{"compound": "Nb3Ir", "space_group": "Pm-3n", "system": "Mn substituting for Ir, 1 in 8", "method": "DFT-HSE06", "density of states within about 0.4 eV of the Fermi energy [states/eV per atom]": 0.425}
{"compound": "FeCo4", "system": "(0001) film, about 8 Å thick ({111} on the underlying cubic axes), with Ni for the outermost Co", "method": "vdW-DF2", "density of states within about 0.2 eV of the Fermi energy [states/eV per atom]": 1.425, "spin polarisation near the Fermi level [%]": -75.88, "max. atomic spin moment ms [μB]": 2.623}
{"compound": "CaCdI4", "space_group": "C2/m", "system": "sheet, 1 layer", "method": "r2SCAN+D3(BJ)", "ionization energy [eV]": 6.89}
{"compound": "NiGaO3", "system": "(001)-oriented film, ~9 Å slab cut parallel to {0001} of the hexagonal parent structure, with Sc occupying the outermost Ga sites", "method": "DFT-PBEsol", "ionization energy [eV]": 6.05}
{"compound": "Hf4NiSi(101) surface", "space_group": "P4/mcc", "system": "6.0 Å slab", "method": "DFT-r2SCAN", "γ_surf [J/m^2]": 2.12}
{"compound": "Ga6Al2P3As5", "space_group": "Pm", "system": "neutral Al-on-P antisite (site 1 of 3), 32-atom cell, from the pure elements", "method": "WC", "remark": "doubtful: it includes the strain energy of another functional's geometry", "E_form [eV]": 2.55}
{"compound": "VMnCoSi", "space_group": "F-43m", "method": "PET-OMat-S (machine-learned potential)", "remark": "without LO-TO splitting", "ω_max(Γ) [cm^-1]": 331}
{"compound": "Pd7SnGe2", "space_group": "I4/mmm", "system": "(100) surface, 4.0 Å film", "method": "DFT-HSE06", "computed band gap [eV]": 0.00}
{"compound": "Cd3Zn3S5Se", "space_group": "P1", "system": "point defect Li_Zn (site 1 of 3), on 1 of 6 sublattice sites", "method": "DFT-r2SCAN", "substitutional energy [eV]": 0.13}
{"compound": "Y2IrRh", "space_group": "P4/mmm", "system": "neutral point defect Y_Ir, 32-atom supercell, referenced to the pure elements", "method": "mBEEF", "remark": "doubtful: it includes the strain energy of another functional's geometry", "E_form [eV]": 2.57}
{"compound": "MoSTe", "space_group": "P6_3mc", "system": "point defect N_S, on 1 of 8 sublattice sites", "method": "rev-vdW-DF2", "remark": "doubtful: the moment doesn't fit the electron count, so bands are partly filled on this k-mesh", "net spin magnetization integrated over the cell [μB]": 0.559, "max. atomic spin moment ms [μB]": 0.101}
{"compound": "Ga2AlB2P5(010) surface", "space_group": "Cm", "system": "7.1 Å slab", "method": "MS1", "ionization energy [eV]": 5.68}
{"compound": "CaMgP", "space_group": "I4/mmm", "system": "In substituting for Mg, 1 in 10", "method": "DFT-r2SCAN", "substitutional energy [eV]": 0.71}
{"compound": "PtInGa", "space_group": "F-43m", "method": "DFT-r2SCAN", "PtIn2–PtGa2 mixing energy (Fm-3m endmembers as reference) [meV per atom]": 56.72}
{"compound": "Ca2Ni4AlSi3", "space_group": "P-4m2", "system": "neutral point defect Si_Ni (site 1 of 3), 30-atom supercell, referenced to the pure elements", "method": "DFT (LDA)", "remark": "doubtful: it includes the strain energy of another functional's geometry", "E_form [eV]": 0.31}
{"compound": "RuCo2Cu(100) surface", "space_group": "I-4m2", "system": "3.5 Å slab", "method": "DFT-PBEsol", "net magnetic moment μ [Bohr magnetons per atom]": 0.89}